Relaxed structures from a DFT study of the P vacancy at the In core of the 30° Shockley partial in InP (F-43m)

They can include metastable forms and reference structures, such as a clean host or a free molecule. Learned potentials proposed many of the starting structures, and made any amorphous part.

The defect in the dipole's cell (In288P287, charge +1), relaxed in r2SCAN:
575
Lattice="22.3452 -20.4671 0.9988 21.172 20.4671 -0.9253 0 0 16.707" pbc="T T T"
P 13.014 9.79 -0.41
P 27.502 9.768 -0.251
In 15.43 10.646 -0.257
In 29.902 10.642 -0.339
P 15.458 13.198 -0.255
In 18.011 3.894 -0.152
P 25.139 6.376 -0.188
P 17.968 6.479 -0.224
In 27.549 7.209 -0.25
P 22.644 13.089 -0.155
In 25.071 13.982 -0.193
P 22.813 2.982 -0.103
In 25.225 3.82 -0.129
In 20.358 7.486 -0.114
In 22.509 10.506 -0.122
In 17.874 14.036 -0.146
P 25.109 16.55 -0.112
P 17.969 16.588 -0.076
In 20.391 17.466 -0.051
In 22.938 0.42 0.026
In 15.872 0.472 0.034
P 13.535 -0.461 0.139
In 27.996 -2.979 0.235
In 13.554 -3.023 0.293
P 30.528 -7.227 0.39
P 32.974 -3.739 0.366
In 11.176 -6.565 0.485
In 32.944 -6.317 0.48
P 11.231 -4.048 0.495
P 8.733 -7.284 0.622
In 6.33 -3.027 0.74
In 35.412 -2.924 0.848
P 6.392 -0.459 0.873
In 4.064 0.468 0.997
P 42.965 -0.446 1.102
In 40.571 0.421 1.171
P 4.411 3.002 1.248
P 35.62 -0.395 1.281
In 6.862 3.834 1.308
P 6.926 6.391 1.421
In 35.928 3.884 1.52
P 9.98 -0.637 1.631
P 35.97 6.436 1.56
In 9.362 7.208 1.616
P 11.9 2.926 1.717
P 33.522 3.127 1.692
In 31.148 7.285 1.705
P 31.122 9.832 1.732
In 19.242 10.509 1.73
In 11.799 10.676 1.66
In 14.309 3.83 1.845
P 14.254 6.388 1.761
P 28.763 6.384 1.833
In 16.673 7.231 1.846
P 16.749 9.786 1.773
In 26.298 10.626 1.831
In 28.829 3.823 1.892
P 21.527 6.412 1.911
In 23.952 7.207 1.92
P 23.88 9.76 1.9
P 19.125 13.094 1.873
P 26.294 13.176 1.88
In 21.504 14.038 1.933
P 31.264 -0.452 1.98
P 19.185 2.991 1.957
P 26.428 2.969 1.962
In 21.591 3.838 1.962
P 21.568 16.59 2.028
In 23.979 17.461 2.001
P 24.173 -0.435 2.111
In 12.248 0.413 2.143
In 19.347 0.433 2.133
In 26.576 0.414 2.073
P 16.947 -0.418 2.183
P 19.532 -17.487 2.3
In 21.938 -16.621 2.252
P 22.007 -14.063 2.337
In 24.422 -13.21 2.342
In 21.994 -6.391 2.339
P 21.927 -3.834 2.263
In 17.102 -2.975 2.298
In 24.34 -2.989 2.271
In 33.509 0.661 2.335
In 17.201 -13.194 2.399
P 24.446 -10.651 2.372
P 17.2 -10.639 2.427
In 19.609 -9.793 2.376
In 26.866 -9.805 2.417
P 19.582 -7.236 2.358
P 26.855 -7.246 2.385
In 14.75 -6.402 2.447
P 14.708 -3.843 2.408
P 29.231 -3.837 2.356
In 31.65 -2.948 2.391
In 29.276 -6.394 2.459
In 9.961 -3.103 2.475
P 31.734 -10.684 2.559
In 12.371 -9.82 2.568
P 12.354 -7.269 2.61
P 34.161 -7.218 2.595
In 7.527 -6.438 2.716
In 36.589 -6.392 2.824
P 7.556 -3.888 2.777
In 7.826 0.425 2.801
P 36.658 -3.838 2.917
In 39.106 -3.013 3.019
P 2.978 -0.447 3.101
P 39.373 -0.466 3.239
In 0.59 0.432 3.163
In 36.981 0.372 3.352
P 8.14 2.927 3.377
P 37.101 2.956 3.573
In 10.596 3.727 3.744
P 10.593 6.313 3.725
In 34.775 7.267 3.667
P 13.05 9.79 3.748
In 32.381 3.986 3.808
P 32.344 6.515 3.799
In 13.008 7.217 3.831
In 29.914 10.655 3.83
P 17.894 6.377 3.947
In 27.563 7.233 3.924
P 20.309 9.763 3.943
P 27.507 9.789 3.917
In 15.487 10.639 3.866
P 15.467 13.195 3.91
P 15.527 2.972 3.971
P 30.036 2.967 3.968
In 17.951 3.82 4.033
In 25.221 3.814 4.045
P 25.16 6.371 3.999
In 20.32 7.208 4.013
In 22.715 10.627 4.003
P 22.716 13.186 4.011
In 17.901 13.993 3.978
In 25.123 14.051 3.986
In 30.122 0.387 4.108
P 22.81 2.986 4.062
P 17.958 16.561 4.093
P 25.192 16.611 4.062
In 20.367 17.458 4.125
P 27.731 -0.45 4.2
P 20.58 -0.432 4.207
In 15.66 0.425 4.237
In 22.972 0.427 4.188
P 23.134 -17.478 4.338
In 25.553 -16.612 4.343
In 20.718 -2.987 4.346
In 18.319 -16.63 4.397
P 25.631 -14.055 4.435
In 20.797 -13.209 4.431
P 23.206 -7.241 4.436
In 18.376 -6.394 4.449
P 18.316 -3.837 4.379
P 25.561 -3.843 4.379
In 27.981 -2.993 4.42
P 13.22 -0.435 4.369
P 18.389 -14.067 4.475
In 28.055 -13.207 4.501
P 20.811 -10.649 4.463
P 28.095 -10.644 4.516
In 15.998 -9.8 4.527
In 23.226 -9.8 4.457
P 15.972 -7.246 4.518
In 25.625 -6.399 4.462
P 32.989 -3.727 4.54
In 13.473 -2.987 4.475
P 13.597 -10.656 4.623
In 30.522 -9.793 4.626
P 30.533 -7.221 4.566
In 11.11 -6.361 4.67
In 32.95 -6.309 4.654
P 11.054 -3.768 4.687
P 8.725 -7.259 4.795
In 6.436 -2.999 4.908
In 35.454 -2.968 5.018
P 6.742 -0.44 4.997
In 4.297 0.426 5.135
In 33.594 0.654 5.133
P 42.885 -0.451 5.291
In 40.497 0.427 5.371
P 4.449 2.981 5.412
P 35.841 -0.473 5.484
In 6.887 3.818 5.462
P 6.938 6.381 5.582
In 35.954 3.892 5.679
P 35.977 6.442 5.744
In 9.368 7.209 5.781
In 11.817 10.676 5.816
P 11.841 2.887 5.925
P 33.566 3.105 5.865
P 14.232 6.359 5.943
In 31.141 7.296 5.906
P 31.117 9.84 5.913
In 14.271 3.793 6.033
In 28.815 3.83 6.035
P 28.757 6.39 6.009
In 16.659 7.208 6.02
P 16.657 9.77 5.98
In 19.068 10.628 6.021
In 26.316 10.62 6.025
P 19.189 2.974 6.129
P 26.418 2.968 6.139
P 21.534 6.368 6.1
In 23.944 7.214 6.081
P 23.911 9.77 6.081
P 19.105 13.179 6.078
P 26.299 13.174 6.061
In 21.518 14.045 6.102
P 31.47 -0.379 6.183
In 21.603 3.813 6.153
P 21.578 16.601 6.193
In 23.987 17.48 6.158
P 16.966 -0.438 6.281
P 24.143 -0.439 6.303
In 19.36 0.422 6.269
In 26.537 0.413 6.276
In 21.924 -16.616 6.43
P 21.922 -3.837 6.449
P 19.516 -17.483 6.476
P 22.002 -14.058 6.513
In 24.416 -13.198 6.52
P 24.447 -10.64 6.548
P 19.578 -7.236 6.543
In 21.991 -6.393 6.521
P 14.706 -3.858 6.534
P 29.258 -3.813 6.53
In 17.099 -2.991 6.455
In 24.334 -2.991 6.452
In 17.207 -13.19 6.576
P 17.199 -10.635 6.613
In 19.609 -9.793 6.558
In 26.869 -9.794 6.596
P 26.865 -7.232 6.563
In 14.754 -6.414 6.605
In 29.289 -6.375 6.634
In 31.68 -2.904 6.567
In 12.103 0.402 6.564
P 31.748 -10.683 6.724
In 12.368 -9.827 6.703
P 12.354 -7.277 6.698
P 34.169 -7.218 6.766
In 7.528 -6.45 6.907
In 9.927 -3.102 6.917
In 36.601 -6.402 7.004
P 7.528 -3.904 6.999
P 36.652 -3.848 7.119
In 39.094 -3.01 7.19
P 3.009 -0.427 7.19
In 7.683 0.448 7.231
In 0.613 0.435 7.277
P 39.317 -0.457 7.456
In 36.925 0.448 7.604
P 8.092 2.967 7.581
P 9.933 -0.629 7.742
P 37.103 3.003 7.762
In 34.761 7.28 7.844
In 10.56 3.744 7.941
P 10.576 6.324 7.904
P 13.009 9.789 7.937
In 32.365 3.903 7.956
P 32.351 6.458 7.967
In 12.995 7.216 8.005
In 29.908 10.641 8.019
P 15.553 2.974 8.142
P 29.997 3.003 8.135
P 17.894 6.385 8.123
In 27.552 7.216 8.107
P 20.293 9.776 8.116
P 27.512 9.773 8.107
In 15.431 10.633 8.056
P 15.47 13.191 8.094
In 30.176 0.455 8.213
In 17.966 3.83 8.198
In 25.219 3.814 8.227
P 25.144 6.371 8.172
In 20.311 7.218 8.173
In 22.704 10.632 8.163
P 22.703 13.185 8.19
In 17.889 14.044 8.164
In 25.11 14.039 8.157
P 25.132 16.592 8.24
P 27.781 -0.433 8.349
P 22.81 2.968 8.255
P 17.97 16.597 8.27
In 20.392 17.472 8.295
P 20.532 -0.432 8.394
In 15.857 0.439 8.387
In 22.938 0.412 8.383
P 23.141 -17.477 8.502
In 25.563 -16.614 8.499
In 20.699 -2.986 8.524
P 13.521 -0.481 8.493
In 18.332 -16.619 8.583
P 25.636 -14.057 8.599
In 20.801 -13.205 8.611
P 20.819 -10.646 8.641
In 23.232 -9.796 8.636
P 23.214 -7.237 8.613
In 18.36 -6.391 8.629
In 25.631 -6.388 8.639
P 18.291 -3.833 8.56
P 25.572 -3.829 8.557
In 13.548 -3.038 8.647
In 27.994 -2.978 8.589
P 18.394 -14.059 8.654
In 28.064 -13.22 8.666
P 28.1 -10.654 8.687
In 15.978 -9.796 8.707
P 15.95 -7.239 8.701
P 30.533 -7.227 8.74
P 32.979 -3.741 8.717
P 13.565 -10.629 8.804
In 30.526 -9.8 8.794
In 11.176 -6.57 8.839
In 32.951 -6.319 8.827
P 11.225 -4.053 8.848
P 8.736 -7.284 8.976
In 6.349 -3.004 9.093
In 35.419 -2.926 9.196
P 6.396 -0.441 9.228
In 4.063 0.471 9.349
P 42.967 -0.441 9.454
In 40.571 0.42 9.517
P 35.623 -0.397 9.633
P 4.41 3.005 9.601
In 6.861 3.834 9.661
P 6.925 6.391 9.775
In 35.929 3.884 9.872
P 35.97 6.436 9.914
P 9.977 -0.639 9.986
P 33.523 3.126 10.044
In 9.362 7.206 9.969
In 11.789 10.677 10.001
P 11.892 2.92 10.071
P 14.242 6.381 10.113
In 31.145 7.286 10.062
P 31.115 9.833 10.098
In 14.3 3.822 10.196
In 28.825 3.826 10.249
P 28.759 6.388 10.192
In 16.662 7.223 10.194
P 16.651 9.784 10.16
In 19.063 10.64 10.178
In 26.311 10.625 10.201
P 26.306 13.181 10.23
P 31.265 -0.453 10.332
P 19.183 2.975 10.307
P 26.424 2.972 10.321
In 21.595 3.821 10.332
P 21.523 6.38 10.274
In 23.938 7.219 10.258
P 23.9 9.777 10.252
P 19.095 13.192 10.261
In 21.51 14.052 10.28
In 26.573 0.416 10.43
P 21.57 16.604 10.381
In 23.982 17.472 10.353
P 16.943 -0.427 10.539
P 24.167 -0.426 10.477
In 12.245 0.409 10.496
In 19.344 0.424 10.488
In 21.937 -16.621 10.604
P 21.926 -3.832 10.618
In 24.337 -2.982 10.63
P 19.532 -17.488 10.651
P 22.008 -14.063 10.689
In 24.423 -13.21 10.695
P 24.449 -10.651 10.725
In 19.608 -9.793 10.73
P 19.581 -7.236 10.713
P 26.857 -7.245 10.737
In 21.993 -6.389 10.694
P 29.233 -3.838 10.709
In 17.099 -2.982 10.653
In 31.653 -2.95 10.742
In 33.511 0.659 10.685
In 17.201 -13.194 10.753
P 17.199 -10.639 10.781
In 26.87 -9.805 10.767
In 14.749 -6.407 10.803
In 29.279 -6.395 10.809
P 14.705 -3.849 10.763
In 9.963 -3.104 10.831
P 31.728 -10.685 10.91
In 12.365 -9.822 10.927
P 34.163 -7.217 10.946
P 12.351 -7.271 10.966
In 7.535 -6.435 11.071
P 7.559 -3.885 11.131
In 36.593 -6.393 11.165
In 7.829 0.43 11.157
P 36.66 -3.839 11.269
In 39.104 -3.007 11.361
P 2.978 -0.438 11.456
In 0.589 0.435 11.517
P 39.375 -0.462 11.59
In 36.982 0.373 11.703
P 8.138 2.93 11.734
P 37.101 2.956 11.925
In 34.775 7.266 12.02
In 10.595 3.725 12.1
P 10.588 6.31 12.082
P 12.991 9.783 12.118
In 32.382 3.985 12.16
P 32.345 6.514 12.152
In 13.003 7.208 12.185
In 15.397 10.648 12.211
In 29.901 10.655 12.199
P 15.523 2.971 12.324
P 30.037 2.966 12.32
P 17.882 6.371 12.296
P 25.147 6.383 12.346
In 27.554 7.238 12.282
P 20.307 9.765 12.282
P 27.487 9.794 12.301
In 22.721 10.648 12.344
P 15.45 13.204 12.274
In 17.864 14.063 12.329
In 25.131 14.057 12.328
P 22.8 3.009 12.449
In 17.948 3.811 12.376
In 25.216 3.824 12.402
In 20.299 7.196 12.359
P 22.718 13.198 12.358
P 25.192 16.615 12.415
In 30.123 0.386 12.461
P 17.947 16.606 12.465
In 20.374 17.461 12.481
P 27.732 -0.451 12.553
P 20.579 -0.427 12.565
In 15.658 0.424 12.589
In 22.967 0.445 12.557
P 23.132 -17.476 12.692
In 18.32 -16.632 12.75
In 25.552 -16.612 12.697
P 18.317 -3.835 12.736
P 25.562 -3.842 12.733
In 20.719 -2.983 12.702
P 13.22 -0.436 12.723
P 18.391 -14.068 12.828
P 25.631 -14.055 12.789
In 20.798 -13.21 12.784
P 20.813 -10.649 12.816
In 23.228 -9.8 12.809
P 23.207 -7.241 12.789
In 18.376 -6.392 12.804
In 25.626 -6.399 12.815
In 13.473 -2.989 12.83
In 27.983 -2.994 12.772
In 28.055 -13.208 12.855
P 28.094 -10.646 12.87
In 16 -9.799 12.881
P 15.973 -7.246 12.874
P 30.533 -7.222 12.919
P 32.991 -3.728 12.893
P 13.599 -10.656 12.978
In 30.52 -9.794 12.98
In 11.109 -6.363 13.028
In 32.949 -6.309 13.005
P 11.054 -3.77 13.044
P 8.723 -7.259 13.155
In 6.437 -2.998 13.261
In 35.455 -2.966 13.369
P 6.742 -0.44 13.351
In 4.297 0.426 13.492
In 33.597 0.653 13.484
P 42.887 -0.45 13.648
In 40.496 0.423 13.728
P 35.844 -0.472 13.837
P 4.447 2.98 13.768
In 6.885 3.815 13.819
P 6.936 6.378 13.938
In 35.955 3.893 14.032
P 35.979 6.442 14.096
In 9.365 7.207 14.139
In 18.889 10.756 14.091
P 33.567 3.103 14.217
In 11.793 10.68 14.192
P 11.848 2.891 14.281
P 14.239 6.365 14.302
In 31.141 7.295 14.259
P 16.6 9.763 14.342
P 31.12 9.839 14.269
In 14.279 3.798 14.391
In 28.817 3.828 14.387
P 28.756 6.389 14.36
In 16.671 7.193 14.38
In 23.934 7.221 14.427
In 26.26 10.619 14.406
P 19.099 13.222 14.45
P 26.281 13.168 14.415
P 31.472 -0.381 14.535
P 19.191 2.996 14.482
P 26.419 2.97 14.49
In 21.586 3.874 14.536
P 21.494 6.463 14.502
P 23.817 9.774 14.476
In 21.541 14.037 14.461
In 23.987 17.473 14.515
P 16.97 -0.424 14.637
In 19.364 0.437 14.626
In 26.539 0.415 14.628
P 21.576 16.59 14.552
P 24.145 -0.437 14.659
P 19.515 -17.486 14.83
In 21.923 -16.617 14.785
P 21.923 -3.835 14.803
In 17.101 -2.981 14.81
In 24.335 -2.99 14.806
P 22.002 -14.059 14.868
In 17.209 -13.191 14.929
In 24.415 -13.199 14.874
P 24.447 -10.641 14.902
In 19.611 -9.792 14.911
In 26.869 -9.795 14.949
P 19.58 -7.235 14.897
P 26.865 -7.234 14.914
In 21.992 -6.392 14.874
P 14.71 -3.852 14.889
P 29.259 -3.814 14.883
In 31.68 -2.905 14.92
In 12.105 0.404 14.918
P 17.202 -10.636 14.966
In 14.756 -6.409 14.96
In 29.289 -6.377 14.987
P 31.732 -10.685 15.087
In 12.371 -9.826 15.058
P 12.357 -7.276 15.053
P 34.157 -7.216 15.125
In 7.518 -6.456 15.264
In 9.924 -3.106 15.273
In 36.584 -6.394 15.364
P 7.521 -3.91 15.354
P 36.644 -3.843 15.478
P 3.009 -0.434 15.546
In 39.082 -2.998 15.565
In 0.614 0.433 15.634
In 7.682 0.441 15.587
P 39.314 -0.449 15.818
P 8.093 2.962 15.937
In 36.921 0.451 15.96
P 9.935 -0.631 16.094
P 37.102 3.005 16.116
In 34.763 7.28 16.196
In 10.562 3.745 16.296
In 32.367 3.901 16.308
P 10.579 6.325 16.259
P 32.353 6.456 16.318
In 12.998 7.217 16.366
P 15.591 3.019 16.498
P 30 3.001 16.485
In 30.179 0.453 16.565
P 20.534 -0.425 16.748
P 27.785 -0.434 16.699
P 23.141 -17.479 16.857
In 18.332 -16.621 16.937
In 25.563 -16.615 16.855
P 18.293 -3.829 16.913
P 25.575 -3.834 16.907
In 20.701 -2.981 16.878
P 18.395 -14.061 17.008
P 25.634 -14.058 16.954
In 20.801 -13.206 16.965
In 28.062 -13.221 17.021
P 28.094 -10.655 17.044
P 20.819 -10.647 16.994
In 23.232 -9.797 16.99
P 23.214 -7.239 16.966
In 18.362 -6.388 16.982
In 25.632 -6.392 16.991
In 15.983 -9.795 17.059
P 15.953 -7.236 17.054
P 13.571 -10.629 17.155
In 30.518 -9.8 17.156
